Computed values

- PtRhB2 in I-4m2, at 3 GPa: DFT (PBEsol) minimum optical phonon frequency ω_min at the Γ point (imaginary modes negative) 118.1 cm⁻¹
- AgAlS2 in P3m1, -1% (10-10) biaxial strain: PET-OMAD-S (machine-learned potential) minimum optical phonon frequency ω_min at the Γ point (imaginary modes negative) 52.87 cm⁻¹
- InGa4AlSb6 in P3m1: MACE-MPA-0 (machine-learned potential) minimum optical phonon frequency ω_min at the Γ point (imaginary modes negative) 27.23 cm⁻¹
- TlInCd2F4Cl2 in I4mm, at 4 GPa: DFT (PBEsol) minimum optical phonon frequency ω_min at the Γ point (imaginary modes negative) 19.74 cm⁻¹, mean electronic dielectric constant ε∞ 3.995, orientationally averaged refractive index in the long-wavelength limit 1.999